Computed values

Within r2SCAN, Sc3SeS3 (I4132, no. 214) is found to have a volume of 21.1 Å³/atom.

Within HSE06, Ba3In2O6 (I4/mmm, no. 139) is found to have a theoretical least direct gap of 2.89 eV, a density of 6.44 g/cm³ and an energy above competing phases of -7 meV/atom.